First-principles data

Calculations on a single Si atom adsorbed on clean RuAl(110) with transition-state theory on r2SCAN+rVV10 with rev-vdW-DF2's prefactor (remark: this method missed its lab check on barriers; the program warned about an electronic state; the slab's magnetism may be an artefact) yield a surface-diffusion hop rate per path, lowest-barrier direction, 25 °C of 8.7e-11 s⁻¹, a surface-diffusion hop rate per path, lowest-barrier direction, 100 °C of 3.8e-06 s⁻¹, a surface-diffusion hop rate per path, lowest-barrier direction, 250 °C of 0.74 s⁻¹ and a surface-diffusion hop rate per path, lowest-barrier direction, 400 °C of 640 s⁻¹.
Calculations on an isolated Re adatom on Ni(111) with transition-state theory on RPBE (remark: the same calculation in r2SCAN+rVV10 missed its lab check on barriers; functionals disagree on its spin; only a scale, as the barrier is under 3 kT) yield a surface-diffusion hop rate per path, lowest-barrier direction, 100 °C of 1.7e+11 s⁻¹, a surface-diffusion hop rate per path, lowest-barrier direction, 250 °C of 3.3e+11 s⁻¹ and a surface-diffusion hop rate per path, lowest-barrier direction, 400 °C of 4.9e+11 s⁻¹.
Calculations on a single In adatom on TiN(111), with a full layer of NH in the places of the next N with transition-state theory on r2SCAN+rVV10 (remark: this method missed its lab check on barriers; an idealized termination) yield a surface-diffusion hop rate per path, lowest-barrier direction, 25 °C of 1.2e+08 s⁻¹, a surface-diffusion hop rate per path, lowest-barrier direction, 100 °C of 9e+08 s⁻¹, a surface-diffusion hop rate per path, lowest-barrier direction, 250 °C of 8.7e+09 s⁻¹ and a surface-diffusion hop rate per path, lowest-barrier direction, 400 °C of 3.1e+10 s⁻¹.
Calculations on a single V adatom on V(110) with transition-state theory on RPBE with PBEsol's prefactor (remark: the same calculation in r2SCAN+rVV10 missed its lab check on barriers; functionals disagree on its spin; the slab's magnetism may be an artefact; only a scale, as the barrier is under 3 kT) yield a surface-diffusion hop rate per path, lowest-barrier direction, 250 °C of 2.6e+11 s⁻¹ and a surface-diffusion hop rate per path, lowest-barrier direction, 400 °C of 4.4e+11 s⁻¹.
Calculations on a lone Ni atom adsorbed on Rh(111) with both in-plane lattice constants expanded by 1.5% with transition-state theory on RPBE with PBEsol's prefactor (remark: not checked against measurements) yield a surface-diffusion hop rate per path, lowest-barrier direction, 25 °C of 7.1e+09 s⁻¹, a surface-diffusion hop rate per path, lowest-barrier direction, 100 °C of 2.4e+10 s⁻¹ and a surface-diffusion hop rate per path, lowest-barrier direction, 250 °C of 9.2e+10 s⁻¹.
Calculations on a single W adatom on Ir(111) under 1.5% of biaxial tension with transition-state theory on r2SCAN+rVV10 (remark: not checked against measurements) yield a surface-diffusion hop rate per path, lowest-barrier direction, 25 °C of 9.9 s⁻¹, a surface-diffusion hop rate per path, lowest-barrier direction, 100 °C of 2000 s⁻¹, a surface-diffusion hop rate per path, lowest-barrier direction, 250 °C of 850000 s⁻¹ and a surface-diffusion hop rate per path, lowest-barrier direction, 400 °C of 2.4e+07 s⁻¹.
Calculations on an individual magnesium atom adsorbed on Si(111) whose outermost atoms are each terminated by one fluorine atom with transition-state theory on HSE06//r2SCAN+rVV10 with r2SCAN+rVV10's prefactor (remark: the same calculation in r2SCAN+rVV10 missed its lab check on barriers; the program warned about an electronic state; an idealized termination; only a scale, as the barrier is under 3 kT) yield a surface-diffusion hop rate per path, lowest-barrier direction, 400 °C of 2.7e+11 s⁻¹.
With transition-state theory on PBEsol with r2SCAN+rVV10's prefactor, we obtain for a single Pb atom adsorbed on clean InP(110) (remark: the same calculation in r2SCAN+rVV10 missed its lab check on barriers) a surface-diffusion hop rate per path, lowest-barrier direction, 25 °C of 17000 s⁻¹, a surface-diffusion hop rate per path, lowest-barrier direction, 100 °C of 660000 s⁻¹, a surface-diffusion hop rate per path, lowest-barrier direction, 250 °C of 4.4e+07 s⁻¹ and a surface-diffusion hop rate per path, lowest-barrier direction, 400 °C of 4.4e+08 s⁻¹.
With transition-state theory on r2SCAN+rVV10, we obtain for an isolated Sb adatom on Mo(211) (remark: this method missed its lab check on barriers; the slab's magnetism may be an artefact) a surface-diffusion hop rate per path, lowest-barrier direction, 25 °C of 2100 s⁻¹, a surface-diffusion hop rate per path, lowest-barrier direction, 100 °C of 130000 s⁻¹, a surface-diffusion hop rate per path, lowest-barrier direction, 250 °C of 1.4e+07 s⁻¹ and a surface-diffusion hop rate per path, lowest-barrier direction, 400 °C of 2e+08 s⁻¹.
Calculations on a lone Ag atom adsorbed on W(110) with both in-plane lattice constants expanded by 3% with transition-state theory on RPBE with r2SCAN+rVV10's prefactor (remark: not checked against measurements; only a scale, as the barrier is under 3 kT) yield a surface-diffusion hop rate per path, lowest-barrier direction, 400 °C of 3e+10 s⁻¹.
Calculations on a single Mg atom adsorbed on monolayer MoSe2 with transition-state theory on PBEsol with r2SCAN+rVV10's prefactor (remark: the same calculation in r2SCAN+rVV10 missed its lab check on barriers) yield a surface-diffusion hop rate per path, lowest-barrier direction, 25 °C of 1.2e+11 s⁻¹.
Calculations on the lead adatom on graphene with transition-state theory on r2SCAN+rVV10 (remark: this method missed its lab check on barriers; only a scale, as the barrier is under 3 kT) yield a surface-diffusion hop rate per path, lowest-barrier direction, 25 °C of 1.8e+11 s⁻¹, a surface-diffusion hop rate per path, lowest-barrier direction, 100 °C of 2e+11 s⁻¹, a surface-diffusion hop rate per path, lowest-barrier direction, 250 °C of 2.2e+11 s⁻¹ and a surface-diffusion hop rate per path, lowest-barrier direction, 400 °C of 2.3e+11 s⁻¹.
Calculations on an isolated B adatom on a 1T-SnS2 monolayer with transition-state theory on PBEsol with r2SCAN+rVV10's prefactor (remark: the same calculation in r2SCAN+rVV10 missed its lab check on barriers) yield a surface-diffusion hop rate per path, lowest-barrier direction, 25 °C of 2.2e-20 s⁻¹, a surface-diffusion hop rate per path, lowest-barrier direction, 100 °C of 9.2e-14 s⁻¹, a surface-diffusion hop rate per path, lowest-barrier direction, 250 °C of 3.3e-06 s⁻¹ and a surface-diffusion hop rate per path, lowest-barrier direction, 400 °C of 0.051 s⁻¹.
Calculations on an isolated Mg adatom on Pt(111) with transition-state theory on PBEsol with r2SCAN+rVV10's prefactor (remark: the same calculation in r2SCAN+rVV10 missed its lab check on barriers) yield a surface-diffusion hop rate per path, lowest-barrier direction, 25 °C of 1.9e+10 s⁻¹ and a surface-diffusion hop rate per path, lowest-barrier direction, 100 °C of 5.4e+10 s⁻¹.
With transition-state theory on r2SCAN+rVV10, we obtain for one Mn adatom on monolayer WSe2 stretched biaxially by 3% (remark: this method missed its lab check on barriers; may depend on the cell and k-mesh) a surface-diffusion hop rate per path, lowest-barrier direction, 25 °C of 2.2e+07 s⁻¹, a surface-diffusion hop rate per path, lowest-barrier direction, 100 °C of 2.5e+08 s⁻¹, a surface-diffusion hop rate per path, lowest-barrier direction, 250 °C of 3.9e+09 s⁻¹ and a surface-diffusion hop rate per path, lowest-barrier direction, 400 °C of 1.8e+10 s⁻¹.
Calculations on an isolated W adatom on Ta(110) under 3% biaxial compressive strain with transition-state theory on RPBE with r2SCAN+rVV10's prefactor (remark: not checked against measurements) yield a surface-diffusion hop rate per path, lowest-barrier direction, 25 °C of 2.5 s⁻¹, a surface-diffusion hop rate per path, lowest-barrier direction, 100 °C of 630 s⁻¹, a surface-diffusion hop rate per path, lowest-barrier direction, 250 °C of 340000 s⁻¹ and a surface-diffusion hop rate per path, lowest-barrier direction, 400 °C of 1.1e+07 s⁻¹.
Calculations on N/α-quartz SiO2(0001) (single adatom, bare siloxane-terminated surface) with transition-state theory on r2SCAN+rVV10 (remark: this method missed its lab check on barriers; the search for paths was incomplete; the adatom is metastable, as it's lower once it enters or rearranges the surface; the prefactor is assumed, and may be tenfold off; only a scale, as the barrier is under 3 kT) yield a surface-diffusion hop rate per path, lowest-barrier direction, 25 °C of 3.7e+12 s⁻¹, a surface-diffusion hop rate per path, lowest-barrier direction, 100 °C of 5.2e+12 s⁻¹, a surface-diffusion hop rate per path, lowest-barrier direction, 250 °C of 8.2e+12 s⁻¹ and a surface-diffusion hop rate per path, lowest-barrier direction, 400 °C of 1.1e+13 s⁻¹.
Calculations on a single W adatom on Cu(111) with 0.25 ML Mn substituted into the top layer with transition-state theory on r2SCAN+rVV10 with PBEsol's prefactor (remark: not checked against measurements; the search for paths was incomplete; a saddle lies slightly off the traced path; functionals disagree on its spin; the added element's arrangement is assumed) yield a surface-diffusion hop rate per path, lowest-barrier direction, 25 °C of 1.6e+09 s⁻¹, a surface-diffusion hop rate per path, lowest-barrier direction, 100 °C of 6.7e+09 s⁻¹, a surface-diffusion hop rate per path, lowest-barrier direction, 250 °C of 3.4e+10 s⁻¹ and a surface-diffusion hop rate per path, lowest-barrier direction, 400 °C of 8.4e+10 s⁻¹.